Simulation summary

compound; space group; method; remark; mixing energy relative to MoMn2Pt and WMn2Pt in the P4/mmm structure [meV atom⁻¹]
Pt3Mn6WMo2; C2/m; r²SCAN; doubtful: it includes the strain energy of another functional's geometry; 0.457